We ran r2SCAN on the H–H complex (H_i–H_i) in quartz (SiO2) (space group P3_221) (net spin 1 μB at charge -1 and 0 μB at charge -2) (remark: one charge is never the lowest (negative U); the pair isn't bound at some charges; one vibration describes it poorly; such values missed their lab check) and found that its Huang–Rhys factor in charge state -1, starting from the geometry of charge state -2 is 62, its effective phonon energy ħΩ in charge state -1, along the -1/-2 configuration coordinate is 31 meV, its Huang–Rhys factor in charge state -2, starting from the geometry of charge state -1 is 46, its effective phonon energy ħΩ in charge state -2, along the -1/-2 configuration coordinate is 47 meV and its full width at half maximum of the emission band at 0 K for hole capture at charge -2 is 0.58 eV.

We ran ωB97M-V//ωB97X-D3(BJ) on the gas-phase dissociation tBu-dad → (CH3)2CNCHCHNC(CH3)3 + CH3 (parent molecule: 1,4-di-tert-butyl-1,4-diazabutadiene) (remark: not checked against measurements) and found that its D_0 is 2.86 eV.

We ran r2SCAN-D4//PBE0-D3(BJ) on the gas-phase reaction ZnHBr → Zn + HBr (remark: not checked against measurements; the program warned about an electronic state) and found that its one-step activation enthalpy at 298 K is 256.5 kJ/mol.

When an O atom (bonded to 3 Ga; 3.47 Å from the defect) at an O vacancy (charge 0; the missing O was bonded to 3 Ga; nearest metals Ga at 1.5 Å, Ga at 1.7 Å, Ga at 2.0 Å, Ga at 2.8 Å and Ga at 3.1 Å) in amorphous Ga2O3 is calculated with r2SCAN (remark: not checked against measurements; a learned potential made the glass; with the core hole its sign may differ), the initial-state contribution to the O 1s binding energy shift from the average over O atoms in the defect-free film is -0.21 eV and the initial-state contribution to the O 1s binding energy shift, referenced to the same atom with no defect present is -0.16 eV.

When N on Si's site with added H near the interface of pseudomorphic Si0.75Ge0.25 on Si(001) (3.7 Å into the Si from interface 1) is calculated with HSE06 (remark: one site in one model; shallow levels aren't counted), the stable charge state q for EF anywhere in the Si0.75Ge0.25 band gap is 0.00 e.

When the C–In complex (C_i–In_Si) in Si (charge 0, spin 1/2, about Cs symmetry, nucleus: Si with 1 C at 1.80 Å, 3 Si at 2.33 to 2.48 Å and 1 In at 3.02 Å, 1.8 Å from the atom with the most spin) is calculated with DD-PBE0 on HSE06 geometries (remark: sensitive to the k-mesh; rough, as it's sensitive to the k-mesh; the isotropic part lacks core polarization), the ²⁹Si Fermi contact term is 25.5 MHz and the ²⁹Si anisotropic hyperfine parameter b (with A∥ = a + 2b) is -0.81 MHz.

We ran HSEsol on the vacancy–Si complex (v_Zn–Si_Zn) in zinc oxide (ZnO) (in its lowest form at each charge) (remark: not checked against measurements) and found that its lowest principal elastic dipole moment at charge +1 and EF = Ev (positive sign: defect expands the lattice) is -2.0 eV, its intermediate principal component of the defect elastic dipole in charge state +1, Fermi energy at the valence-band maximum, positive for a defect that expands the host is -1.2 eV and its highest principal component of the elastic dipole tensor, P_max (charge state +1, Fermi level at the valence band maximum, positive for expansion of the host) is 2.5 eV.

We ran scalar-relativistic MP2 on an isolated pair of neutral La and Tl atoms (lowest electronic state found, classical scattering by the repulsive part of the potential, by centre-of-mass energy) (remark: not checked against measurements; less sure, as one determinant describes the pair poorly) and found that its momentum transfer cross-section σmt at a collision energy of 1000 eV is 2.35 Å² and its momentum transfer cross-section σmt at a collision energy of 3000 eV is 1.32 Å².

When gaseous MoCl3(NEt2) (name: trichloro(diethylamido)molybdenum) is calculated with B2GP-PLYP-D3(BJ)//ωB97X-D3(BJ) (remark: not checked against measurements), the vertical first electron affinity is 1.21 eV, the AEA is 1.97 eV and the vertical electron detachment energy of the anion is 2.88 eV.

We ran r2SCAN+SOC on hafnium silicide (Hf2Si) (space group I4/mcm) (r2SCAN structure) and found that its a-axis ρ₀λ figure of merit in the constant-mean-free-path approximation is 31.8 ×10⁻¹⁶ Ω m², its resistivity–mean free path product for transport along c, constant-λ approximation is 12.3 ×10⁻¹⁶ Ω m² and its ρλ (constant λ, from direction-averaged σ) is 20.8 ×10⁻¹⁶ Ω m².

We ran transition-state theory on optB88-vdW//r2SCAN+rVV10 (no better than guessing on published processes) on the initial uptake of tetraisopropoxohafnium after the inhibitor (dimethylamino)trimethylsilane (100 Pa; a full layer wherever it stays) on bare Cu(111) versus amorphous SiO2 with 4.1 OH per nm² (precursor at 10 Pa) (remark: r2SCAN+rVV10 missed its lab check on sticking probabilities; first steps on ideal surfaces, not a film's selectivity; one patch of a glass that a learned potential made; the slab has a lower form; this approach missed its lab check on selectivity; uptake on Cu(111) may be too high; uptake on SiO2 may be too high) and found that its log10 of the uptake rate ratio of Cu(111) to SiO2 at 150 °C is 12.5.

We ran transition-state theory on optB88-vdW//r2SCAN+rVV10 on the reaction RuO4 → RuO3* + O* at a full inhibitor layer of 1,3-dimethylimidazol-2-ylidene (bound by IMe → C5H7N2* + ½ H2; 3.4 per nm²), less one molecule per cell, on clean TiN(100) (1.78 nm² cell, gas at 10 Pa) (remark: not checked against measurements; from a constrained structure, not a true saddle; its electronic state is in doubt; other bonds change too; with estimated vibrations) and found that its log10(net TOF / s⁻¹) at 150 °C, without competing reactions is 4.3, its log10(net TOF / s⁻¹) at 250 °C, without competing reactions is 4.3 and its log10(net TOF / s⁻¹) at 350 °C, without competing reactions is 4.2.